Computed values

We ran PBE on tetragonal AlPt4 (I4/m, tetragonal) and found that its volume is 15.3 Å³/atom.
When tetragonal MgMnTe2 (P4/nmm, tetragonal) is calculated with r2SCAN, the volume is 28.7 Å³/atom.